Relaxed structures from a DFT study of these cases:
- Al on Ga's site with added H near the interface of amorphous SiO2 on β-Ga2O3(-201)
- Al on Ga's site near the interface of amorphous SiO2 on β-Ga2O3(-201)

They can include metastable forms and reference structures, such as a clean host or a free molecule. Learned potentials proposed many of the starting structures, and made any amorphous part.

A periodic cell (Ga60HO156Si33, net moment 1 μB), relaxed in r2SCAN:
250
Lattice="10.5862 0 0 0.3246 10.5813 0 0 0 27.0751" pbc="T T T"
Ga 4.145 6.84 0.286
Ga 8.021 0.598 0.37
Ga 10.297 2.888 0.623
Ga 1.796 4.765 0.659
O 9.814 1.103 0.822
O 3.552 5.167 0.815
O 5.868 7.179 0.889
O 8.084 9.398 0.892
O 9.002 6.527 1.038
O 1.465 3.029 1.086
O 2.104 0.329 1.206
Ga 6.412 8.843 1.333
O 10.793 8.88 1.252
O 6.981 1.639 1.427
O 6.328 4.478 1.446
O 3.087 8 1.367
O 4.15 2.386 1.465
O 5.172 10.12 1.508
O 9.111 3.853 1.57
O 0.878 5.971 1.675
Ga 4.589 4.097 2.201
Ga 0.187 0.082 2.261
Ga 5.342 1.22 2.338
Ga 7.476 3.249 2.305
Ga 6.621 6.108 2.317
Ga 9.072 8.458 2.264
Ga 2.506 2.103 2.389
Ga 1.534 7.536 2.401
Ga 3.574 9.609 2.402
Ga 9.733 5.456 2.522
O 7.241 7.998 2.978
O 0.823 1.535 3.284
O 1.766 9.305 3.291
O 9.562 10.055 3.263
O 3.011 3.688 3.385
O 7.988 5.3 3.439
O 5.112 5.681 3.373
O 10.078 7.278 3.402
O 3.519 0.751 3.452
O 5.814 2.881 3.455
O 6.374 0.098 3.644
O 8.56 2.29 3.666
O 0.165 4.386 3.736
O 4.584 8.544 3.689
O 2.354 6.548 3.795
Ga 8.044 0.614 4.132
Ga 10.27 2.681 4.195
Ga 1.881 4.822 4.235
Ga 4.088 6.87 4.268
Ga 6.245 9.034 4.29
Ga 1.668 9.386 5.168
Ga 3.455 0.954 5.295
Ga 5.623 3.093 5.261
Ga 7.803 5.206 5.281
Ga 9.977 7.301 5.262
O 3.304 9.84 5.846
O 0.218 0.092 5.888
O 5.136 1.418 5.88
O 7.315 3.539 5.88
O 9.481 5.652 5.902
O 1.051 7.798 5.865
O 6.598 6.4 6.008
O 8.767 8.505 6.005
O 7.932 0.66 6.051
O 2.309 2.165 6.076
O 10.128 2.815 6.07
O 4.463 4.262 6.08
O 1.704 4.925 6.101
O 3.874 7.036 6.113
O 6.104 9.182 6.138
Ga 9.621 10.057 6.755
Ga 6.113 0.385 7.137
Ga 0.766 1.602 7.091
Ga 8.347 2.452 7.078
Ga 2.934 3.674 7.129
Ga 10.536 4.55 7.104
Ga 5.069 5.779 7.113
Ga 2.11 6.669 7.08
Ga 7.217 7.865 7.094
Ga 4.26 8.805 7.146
O 9.546 1.182 8.037
O 3.288 5.412 8.126
O 0.558 6.096 8.129
O 5.454 7.531 8.098
O 2.686 8.212 8.118
O 4.901 10.354 8.149
O 6.826 1.854 8.2
O 1.129 3.32 8.158
O 8.987 3.935 8.192
O 10.366 9 8.215
O 1.738 0.489 8.316
O 6.116 4.707 8.337
O 8.258 6.809 8.305
O 7.544 9.596 8.306
O 3.951 2.604 8.399
H 8.502 9.642 8.511
Ga 9.955 7.286 8.824
Ga 7.797 5.131 8.927
Ga 1.501 9.409 8.851
Ga 3.405 0.938 9.012
Ga 5.627 3.05 9.006
Ga 9.279 1.355 9.887
Ga 5.193 7.659 9.949
Ga 0.911 3.412 10.033
Ga 3.078 5.513 9.977
Ga 7.319 9.787 10.29
O 9.095 10.24 10.362
O 4.769 5.96 10.485
O 6.909 8.03 10.455
O 0.355 1.757 10.567
O 2.584 3.873 10.628
O 9.786 7.325 10.682
O 4.151 8.938 10.689
O 1.271 9.428 10.684
O 3.108 1.153 10.822
O 7.631 5.191 10.804
O 1.987 6.776 10.76
O 5.878 0.423 10.939
O 5.574 3.24 10.869
O 10.321 4.579 10.923
O 8.27 2.277 11.282
Ga 7.927 7.005 11.64
Ga 10.174 9.165 11.602
Ga 0.457 6.182 11.688
Ga 2.657 8.376 11.727
Ga 5.671 4.927 11.823
Ga 1.425 0.7 11.895
Ga 3.472 2.812 12.043
Ga 8.748 4.118 11.972
Ga 4.592 10.485 12.043
Ga 6.348 1.906 12.109
O 8.527 8.708 12.396
O 10.321 0.152 12.641
O 6.327 6.445 12.679
O 2.868 9.999 12.706
O 0.626 7.862 12.832
Ga 9.077 1.407 12.921
O 4.67 1.619 12.881
O 1.853 2.303 12.937
O 4.139 4.429 12.867
O 1.369 5.159 13.018
O 8.936 5.96 12.964
O 3.603 7.294 12.998
O 6.916 3.655 13.205
O 5.655 9.381 13.23
O 7.437 0.752 13.399
O 9.632 3.106 13.363
Ga 3.037 5.703 13.608
Ga 7.438 9.518 13.616
Ga 5.33 7.633 13.718
Ga 0.788 3.545 13.753
Si 8.383 6.563 14.449
O 7.368 7.848 14.549
Si 0.522 7.881 14.467
Si 6.944 3.856 14.859
O 0.838 9.379 14.943
O 1.639 6.855 15.049
O 9.751 7.216 15.069
O 7.76 5.242 15.181
O 4.788 7.23 15.403
O 5.457 3.966 15.528
O 0.691 4.199 15.465
O 9.208 0.364 15.626
O 7.621 2.547 15.552
O 3.101 5.152 15.672
Si 1.467 5.5 15.962
Si 0.444 10.428 16.099
O 1.089 1.141 16.301
Si 8.063 1.25 16.399
O 3.182 2.774 16.421
Si 4.127 4.078 16.418
Si 4.809 8.027 16.764
O 3.865 9.372 16.84
O 6.805 0.344 16.889
O 6.335 8.473 17.155
Si 2.063 2.001 17.3
O 0.917 5.965 17.38
O 0.483 9.529 17.431
O 8.868 1.692 17.721
O 4.422 4.551 17.946
O 4.196 7.129 17.987
Si 6.707 9.79 18.006
O 2.96 1.049 18.224
O 8.075 4.135 18.162
O 1.246 2.959 18.328
Si 3.767 10.109 18.294
O 9.09 6.438 18.676
Si 4.824 5.894 18.801
O 6.426 6.106 18.772
Si 10.71 6.283 18.757
O 5.32 10.135 18.831
Si 8.409 2.719 18.86
Si 0.963 9.202 18.942
O 7.958 9.534 19.014
Si 7.858 5.46 19.073
O 2.553 9.423 19.148
O 0.697 7.663 19.321
O 7.03 2.205 19.55
Si 0.569 3.452 19.729
O 0.472 5.064 19.738
O 10.526 10.114 19.824
O 9.667 2.825 19.863
O 4.276 5.89 20.321
Si 8.979 9.806 20.256
O 7.857 4.98 20.618
Si 6.923 1.561 21.046
O 8.094 0.467 21.098
O 1.359 3.078 21.062
O 5.482 0.872 21.278
O 9.08 8.564 21.293
O 3.306 10.29 21.699
Si 4.373 5.594 21.929
Si 7.28 4.359 22.005
Si 4.116 0.833 22.142
O 3.529 2.318 22.11
O 7.309 2.74 22.075
O 5.715 4.723 22.162
Si 2.321 3.349 22.327
O 3.009 4.81 22.341
O 0.879 8.798 22.506
Si 9.819 8.667 22.743
Si 2.156 9.786 22.794
O 4.512 6.891 22.892
O 8.264 4.928 23.142
O 1.179 0.595 23.267
O 9.279 10.017 23.478
O 9.329 7.351 23.553
O 4.505 0.558 23.686
O 1.48 3.096 23.714
O 3.055 9.199 23.999
Si 8.276 6.228 24.107
O 6.741 6.657 24.222
Si 5.232 7.203 24.345
Si 0.933 1.717 24.381
O 5.54 8.79 24.574
Si 4.399 9.903 24.617
O 9.942 1.603 24.741
Si 9.008 0.244 24.879
O 8.726 5.798 25.581
O 4.305 6.706 25.555
O 7.691 0.722 25.652
O 1.699 1.407 25.788
O 9.943 9.689 25.884
O 4.102 10.445 26.114
O 0.248 7.221 26.283
O 1.82 9.362 26.317
Si 2.28 0.153 26.654
O 0.147 4.63 26.684
Si 9.804 6.03 26.74
Si 0.386 8.771 26.675

A periodic cell (Ga60HO156Si33, charge +1), relaxed in HSE06:
250
Lattice="10.5862 0 0 0.3246 10.5813 0 0 0 27.0751" pbc="T T T"
Ga 4.107 6.859 0.298
Ga 7.999 0.622 0.36
Ga 10.262 2.927 0.645
Ga 1.755 4.796 0.685
O 9.777 1.148 0.845
O 3.506 5.198 0.848
O 5.82 7.205 0.921
O 8.05 9.431 0.909
O 1.425 3.062 1.118
O 8.972 6.563 1.054
O 2.07 0.35 1.217
Ga 6.381 8.868 1.32
O 10.765 8.914 1.274
O 6.948 1.663 1.413
O 3.045 8.025 1.391
O 4.117 2.411 1.487
O 6.292 4.509 1.476
O 5.143 10.138 1.541
O 9.074 3.887 1.595
O 0.84 6.002 1.704
Ga 4.553 4.122 2.211
Ga 0.15 0.114 2.271
Ga 5.32 1.245 2.329
Ga 7.438 3.261 2.292
Ga 6.577 6.137 2.341
Ga 9.034 8.499 2.281
Ga 2.473 2.127 2.4
Ga 1.486 7.578 2.42
Ga 3.523 9.64 2.409
Ga 9.691 5.497 2.532
O 7.195 8.045 2.986
O 0.782 1.559 3.308
O 1.711 9.343 3.336
O 9.526 10.093 3.266
O 2.975 3.711 3.4
O 5.074 5.713 3.397
O 10.038 7.32 3.418
O 3.473 0.775 3.461
O 5.782 2.902 3.458
O 7.955 5.367 3.459
O 6.355 0.145 3.658
O 8.52 2.317 3.67
O 10.707 4.42 3.75
O 4.524 8.582 3.7
O 2.312 6.577 3.804
Ga 8.03 0.639 4.16
Ga 10.222 2.718 4.184
Ga 1.839 4.855 4.218
Ga 4.039 6.909 4.261
Ga 6.184 9.087 4.255
Ga 1.563 9.441 5.222
Ga 3.416 0.965 5.293
Ga 5.6 3.105 5.257
Ga 7.781 5.247 5.291
Ga 9.951 7.338 5.276
O 5.087 1.442 5.888
O 7.279 3.583 5.881
O 9.462 5.681 5.907
O 1.033 7.803 5.871
O 3.223 9.88 5.883
O 0.066 0.052 6.014
O 6.593 6.437 6.038
O 8.741 8.525 5.991
O 7.893 0.736 6.052
O 2.267 2.158 6.095
O 10.094 2.83 6.067
O 4.455 4.277 6.092
O 1.687 4.939 6.092
O 3.861 7.062 6.113
O 6.021 9.203 6.094
Ga 9.411 10.051 7.004
Ga 6.108 0.389 7.099
Ga 0.69 1.586 7.058
Ga 8.304 2.482 7.069
Ga 2.895 3.703 7.09
Ga 10.515 4.566 7.092
Ga 5.056 5.824 7.089
Ga 2.096 6.696 7.076
Ga 7.217 7.938 7.08
Ga 4.248 8.837 7.132
O 9.486 1.241 8.087
O 1.101 3.333 8.147
O 3.283 5.443 8.111
O 0.557 6.095 8.124
O 5.456 7.6 8.107
O 2.699 8.231 8.125
O 7.641 9.687 8.059
O 6.76 1.901 8.175
O 8.956 3.971 8.164
O 4.881 10.418 8.18
O 1.662 0.512 8.328
O 6.102 4.775 8.332
O 8.257 6.851 8.311
O 10.405 8.97 8.264
O 3.905 2.662 8.385
Ga 9.963 7.281 8.825
Ga 3.313 1.006 8.934
Ga 5.593 3.123 8.931
Ga 7.792 5.175 8.9
Ga 1.507 9.404 8.861
Ga 9.366 1.361 9.922
Ga 7.609 9.689 9.897
H 5.537 0.588 9.968
Ga 0.964 3.44 10.011
Ga 3.13 5.541 9.954
Ga 5.273 7.703 9.962
O 7.007 8.071 10.43
O 9.226 10.258 10.43
O 4.816 5.999 10.463
O 0.426 1.792 10.584
O 2.64 3.891 10.594
O 6.111 0.347 10.703
O 9.841 7.308 10.687
O 1.349 9.429 10.705
O 3.183 1.13 10.78
O 5.62 3.233 10.813
O 7.673 5.189 10.783
O 2.045 6.782 10.762
O 4.232 8.946 10.765
O 10.382 4.59 10.913
O 8.329 2.299 11.263
Ga 8.001 7.015 11.624
Ga 10.264 9.159 11.641
Ga 0.524 6.18 11.688
Ga 5.722 4.948 11.771
Ga 2.702 8.353 11.756
Ga 1.482 0.708 11.894
Ga 3.547 2.804 11.974
Ga 8.819 4.139 11.953
Ga 6.467 1.967 12.08
Ga 4.59 10.418 12.101
O 8.656 8.651 12.449
O 6.381 6.46 12.63
O 10.396 0.171 12.652
O 4.786 1.552 12.73
O 2.888 9.995 12.733
O 4.209 4.407 12.816
O 0.703 7.847 12.839
Ga 9.142 1.408 12.928
O 1.954 2.304 12.91
O 8.974 5.927 12.946
O 1.445 5.147 13.002
O 3.668 7.268 13.008
O 6.955 3.624 13.184
O 5.724 9.367 13.199
O 7.487 0.727 13.281
O 9.708 3.102 13.323
Ga 3.112 5.67 13.613
Ga 7.506 9.494 13.557
Ga 0.866 3.533 13.731
Ga 5.402 7.616 13.731
Si 8.413 6.54 14.423
O 7.398 7.827 14.517
Si 0.555 7.862 14.477
Si 6.969 3.829 14.844
O 9.777 7.185 15.041
O 0.838 9.363 14.95
O 7.778 5.218 15.142
O 1.667 6.842 15.057
O 0.748 4.18 15.433
O 4.838 7.231 15.405
O 7.642 2.51 15.512
O 5.482 3.937 15.502
O 9.237 0.375 15.622
O 3.145 5.137 15.635
Si 1.506 5.481 15.953
Si 0.469 10.427 16.105
O 1.129 1.129 16.291
Si 8.091 1.246 16.413
O 3.207 2.782 16.425
Si 4.166 4.072 16.417
Si 4.855 8.02 16.772
O 3.903 9.355 16.838
O 6.842 0.335 16.899
O 6.379 8.473 17.148
Si 2.099 1.986 17.3
O 0.944 5.921 17.368
O 0.498 9.54 17.437
O 8.89 1.714 17.716
O 4.475 4.562 17.927
O 4.246 7.123 17.99
Si 6.738 9.78 18.017
O 3.015 1.036 18.198
O 8.076 4.127 18.183
O 1.278 2.926 18.332
Si 3.798 10.093 18.291
O 9.134 6.403 18.693
Si 4.864 5.892 18.815
O 6.464 6.108 18.805
Si 10.753 6.256 18.755
O 5.347 10.113 18.83
Si 8.429 2.718 18.878
Si 0.983 9.193 18.942
O 7.98 9.524 19.028
Si 7.89 5.449 19.102
O 2.571 9.431 19.137
O 0.742 7.644 19.286
O 7.062 2.184 19.568
Si 0.608 3.433 19.731
O 0.536 5.044 19.732
O 10.539 10.083 19.831
O 9.701 2.825 19.859
O 4.297 5.88 20.324
Si 8.995 9.791 20.274
O 7.89 4.962 20.64
O 8.106 0.451 21.114
Si 6.938 1.548 21.065
O 1.394 3.051 21.06
O 5.493 0.868 21.293
O 9.095 8.553 21.312
O 3.316 10.277 21.726
Si 4.387 5.584 21.935
Si 7.293 4.348 22.022
O 7.319 2.731 22.088
Si 4.132 0.815 22.166
O 3.54 2.296 22.153
O 5.731 4.722 22.16
Si 2.337 3.334 22.334
O 3.027 4.792 22.335
O 0.881 8.795 22.533
Si 9.824 8.656 22.763
Si 2.161 9.78 22.815
O 4.509 6.871 22.913
O 8.259 4.923 23.169
O 1.189 0.59 23.286
O 9.281 10.001 23.503
O 9.322 7.345 23.568
O 4.533 0.525 23.702
O 1.477 3.096 23.712
O 3.051 9.195 24.025
Si 8.264 6.228 24.121
O 6.731 6.656 24.239
Si 0.927 1.723 24.38
Si 5.218 7.186 24.368
O 5.517 8.769 24.636
Si 4.392 9.895 24.642
O 9.936 1.607 24.731
Si 8.999 0.258 24.88
O 7.683 0.75 25.646
O 8.706 5.815 25.603
O 4.291 6.685 25.578
O 1.674 1.426 25.802
O 9.916 9.728 25.925
O 4.076 10.46 26.128
O 10.806 7.251 26.312
O 1.793 9.382 26.336
Si 2.255 0.173 26.66
O 10.7 4.66 26.719
Si 0.359 8.799 26.696
Si 9.774 6.062 26.761

A periodic cell (Ga60HO156Si33, net moment 1 μB), relaxed in HSE06:
250
Lattice="10.5862 0 0 0.3246 10.5813 0 0 0 27.0751" pbc="T T T"
Ga 4.106 6.831 0.297
Ga 7.992 0.591 0.363
Ga 10.258 2.897 0.649
Ga 1.755 4.765 0.681
O 9.774 1.118 0.831
O 3.507 5.165 0.832
O 5.82 7.174 0.912
O 8.04 9.396 0.889
O 8.976 6.546 1.047
O 1.422 3.032 1.109
O 2.062 0.328 1.206
Ga 6.373 8.839 1.327
O 10.764 8.885 1.251
O 6.941 1.638 1.405
O 3.038 7.999 1.366
O 4.115 2.377 1.476
O 6.289 4.476 1.468
O 5.128 10.109 1.517
O 9.066 3.866 1.582
O 0.83 5.98 1.679
Ga 4.554 4.085 2.21
Ga 0.152 0.075 2.261
Ga 5.312 1.21 2.328
Ga 7.434 3.233 2.297
Ga 6.572 6.105 2.337
Ga 9.034 8.447 2.253
Ga 2.471 2.091 2.394
Ga 1.49 7.544 2.41
Ga 3.522 9.606 2.409
Ga 9.688 5.468 2.537
O 7.197 8.001 2.971
O 9.523 10.047 3.228
O 0.777 1.528 3.29
O 1.709 9.303 3.31
O 2.976 3.676 3.382
O 5.069 5.676 3.387
O 10.029 7.28 3.412
O 3.468 0.74 3.454
O 5.781 2.867 3.456
O 7.948 5.323 3.452
O 6.356 0.088 3.612
O 8.527 2.271 3.648
O 10.719 4.38 3.729
O 4.536 8.53 3.664
O 2.324 6.529 3.77
Ga 8.028 0.587 4.123
Ga 10.222 2.682 4.181
Ga 1.849 4.817 4.213
Ga 4.041 6.872 4.263
Ga 6.187 9.043 4.254
Ga 1.549 9.394 5.208
Ga 3.397 0.921 5.302
Ga 5.588 3.059 5.266
Ga 7.764 5.217 5.291
Ga 9.932 7.308 5.281
O 1.032 7.744 5.833
O 3.219 9.817 5.832
O 5.083 1.385 5.859
O 7.283 3.54 5.863
O 9.456 5.633 5.889
O 0.061 0.014 5.966
O 7.873 0.671 5.993
O 6.576 6.399 6.031
O 8.723 8.491 5.986
O 2.246 2.126 6.091
O 10.073 2.829 6.059
O 4.437 4.233 6.084
O 1.701 4.898 6.078
O 3.842 7.014 6.103
O 6.008 9.149 6.074
Ga 8.279 2.344 6.963
Ga 10.585 4.549 7.021
Ga 9.401 10.014 7.019
Ga 6.068 0.333 7.123
Ga 0.686 1.524 7.078
Ga 2.903 3.644 7.129
Ga 5.034 5.781 7.094
Ga 2.084 6.669 7.092
Ga 7.189 7.926 7.096
Ga 4.22 8.791 7.127
O 9.507 1.169 7.987
O 6.764 1.87 8.111
O 3.26 5.397 8.118
O 0.525 6.069 8.093
O 5.436 7.535 8.094
O 2.669 8.198 8.103
O 7.606 9.67 8.069
O 4.835 10.344 8.109
O 1.061 3.309 8.16
O 8.889 4.01 8.176
O 10.412 8.921 8.234
O 1.701 0.469 8.321
O 6.072 4.702 8.312
O 8.248 6.815 8.273
O 3.922 2.592 8.384
Ga 9.942 7.258 8.837
H 9.221 3.457 8.943
Ga 1.495 9.384 8.871
Ga 3.367 0.93 8.99
Ga 5.604 3.035 8.978
Ga 7.657 5.251 8.975
Ga 9.338 1.44 9.928
Ga 3.125 5.495 9.983
Ga 5.267 7.664 9.966
Ga 7.465 9.815 9.953
Ga 0.932 3.37 10.077
O 7.003 8.075 10.376
O 9.178 10.298 10.38
O 4.822 5.951 10.463
O 0.467 1.694 10.628
O 2.619 3.85 10.614
O 9.807 7.28 10.684
O 4.175 8.9 10.685
O 1.302 9.369 10.697
O 5.995 0.339 10.829
O 3.181 1.128 10.801
O 5.632 3.23 10.829
O 7.651 5.201 10.818
O 2.022 6.734 10.771
O 10.338 4.543 10.977
O 8.265 2.275 11.45
Ga 7.963 7.047 11.636
Ga 10.206 9.2 11.603
Ga 0.484 6.167 11.7
Ga 2.679 8.355 11.737
Ga 5.733 4.915 11.832
Ga 4.662 10.441 11.95
Ga 1.48 0.698 11.964
Ga 6.43 1.806 11.993
Ga 3.547 2.782 12.02
Ga 8.749 4.115 12.073
O 8.62 8.669 12.432
O 6.34 6.499 12.621
O 10.366 0.151 12.684
O 2.934 9.988 12.684
O 4.771 1.578 12.79
O 4.184 4.412 12.836
O 0.673 7.852 12.838
Ga 9.107 1.388 13.012
O 1.947 2.302 12.967
O 1.407 5.146 13.034
O 8.942 5.954 12.979
O 3.627 7.273 13.008
O 6.963 3.763 13.225
O 5.687 9.365 13.177
O 7.466 0.716 13.443
O 9.7 3.084 13.423
Ga 3.079 5.673 13.591
Ga 7.462 9.5 13.559
Ga 5.351 7.643 13.714
Ga 0.852 3.528 13.774
Si 8.408 6.585 14.453
Si 0.551 7.889 14.469
O 7.382 7.854 14.534
Si 6.982 3.905 14.873
O 0.864 9.384 14.964
O 1.654 6.864 15.065
O 9.772 7.243 15.063
O 7.798 5.281 15.224
O 4.822 7.269 15.409
O 7.646 2.578 15.549
O 5.494 4 15.539
O 0.762 4.192 15.481
O 9.267 0.425 15.638
O 3.144 5.173 15.666
Si 1.508 5.51 15.965
Si 0.489 10.453 16.107
O 1.156 1.149 16.307
Si 8.098 1.288 16.401
Si 4.171 4.115 16.432
O 3.232 2.81 16.452
Si 4.853 8.057 16.77
O 3.905 9.396 16.849
O 6.856 0.37 16.901
O 6.378 8.505 17.152
Si 2.114 2.018 17.311
O 0.95 5.96 17.385
O 0.506 9.572 17.448
O 8.89 1.742 17.724
O 4.473 4.598 17.953
O 4.253 7.167 18.004
Si 6.746 9.816 18.008
O 3.017 1.071 18.231
O 8.072 4.16 18.195
O 1.283 2.955 18.343
Si 3.806 10.128 18.301
O 9.138 6.433 18.716
Si 4.865 5.932 18.822
O 6.466 6.147 18.83
Si 10.759 6.288 18.765
O 5.359 10.15 18.834
Si 8.43 2.747 18.876
Si 0.992 9.222 18.947
O 7.987 9.549 19.024
Si 7.891 5.481 19.113
O 2.58 9.458 19.149
O 0.744 7.676 19.305
O 7.064 2.213 19.574
Si 0.608 3.463 19.733
O 0.539 5.074 19.747
O 10.547 10.11 19.843
O 9.699 2.859 19.864
O 4.295 5.913 20.335
Si 8.999 9.812 20.268
O 7.889 4.987 20.652
O 8.104 0.466 21.116
Si 6.941 1.566 21.062
O 1.39 3.074 21.067
O 5.493 0.891 21.292
O 9.095 8.568 21.302
O 3.319 10.292 21.721
Si 4.387 5.598 21.937
Si 7.292 4.361 22.024
O 7.32 2.744 22.093
Si 4.134 0.828 22.163
O 3.535 2.306 22.165
O 5.729 4.731 22.165
Si 2.333 3.347 22.34
O 3.029 4.804 22.345
O 0.884 8.802 22.527
Si 9.825 8.662 22.751
Si 2.163 9.79 22.806
O 4.515 6.883 22.916
O 8.26 4.927 23.174
O 1.189 0.598 23.278
O 9.281 10.005 23.491
O 9.327 7.348 23.557
O 4.541 0.526 23.696
O 1.472 3.102 23.717
O 3.056 9.2 24.011
Si 8.272 6.234 24.122
O 6.74 6.668 24.239
Si 0.924 1.724 24.379
Si 5.224 7.189 24.372
O 5.517 8.771 24.641
Si 4.394 9.899 24.636
O 9.933 1.599 24.729
Si 9 0.247 24.878
O 7.684 0.732 25.645
O 8.716 5.816 25.599
O 4.298 6.674 25.573
O 1.672 1.421 25.797
O 9.919 9.701 25.903
O 4.073 10.466 26.117
O 0.233 7.228 26.296
O 1.794 9.374 26.313
Si 2.251 0.164 26.654
O 10.7 4.633 26.707
Si 0.366 8.778 26.679
Si 9.788 6.043 26.76
